Computed values

(101) surface of α-cristobalite SiO2 with 4.9 Q³ silanols per nm², reaction O-Si(NCO)3* + NH3 → O-Si(NCO)2(NH2)* + HNCO (co-reactant's ligand exchange; following O-H* + Si(NCO)4 → O-Si(NCO)3* + HNCO; the grafted Si is bonded to one O of the surface), simulation cell of area 1.63 nm²
functional: transition-state theory on r²SCAN+rVV10
remark: this method missed its lab check on barriers; other bonds change too; the reference surface relaxed to a lower form
log10 of the first-order rate constant in s⁻¹ for barrier crossing from the adsorbed state at 300 °C: 4.7
log10 of the first-order rate constant in s⁻¹ for barrier crossing from the adsorbed state at 400 °C: 6.0